Calculations on an O atom (in C4H10AlO4; bonded to C and O; accepting an H bond from O) of the adsorbed product of the step O-AlMe(OiPr)* + O3 → O-Al(OiPr)(OOOMe)* (earlier: AlMe2(OiPr) monomer binds at O-H and loses Me as CH4) on α-cristobalite SiO2(101) with 4.9 single silanols per nm² (coverage 0.61 per nm²) with HSE06 ΔSCF on r²SCAN+rVV10 geometries (remark: its lab check passed, but had no case like this; the product may have lower forms; less sure, as electrons probably drifted into a level that the hole pulls down) yield a core-level O 1s binding energy (from the vacuum level of the adsorbate-free surface, calibrated to one measured line) of 539.76 eV and a core-level O 1s binding-energy shift (relative to the substrate's own line) of 1.81 eV.